Computed values

NiSi(010) (clean surface, Pnma indexing, b = shortest axis), surface Ni atom (bonded to 5 Si, and to W of the adsorbate; 0.1 Å below the adsorbate-free surface's top heavy atom) beside reacted WCl6 (split into Cl4W (on Ni and Si) and 2 × Cl (on Si)), coverage = 0.89/nm2
functional: r²SCAN+rVV10
remark: the thin slab distorts; the surface is metastable, as it has a lower form; other products may be lower
shortest Ni–Si bond length: 2.26 angstrom
length of the longest nickel–silicon bond: 2.60 angstrom
Ni–W bond length to the adsorbate: 2.63 angstrom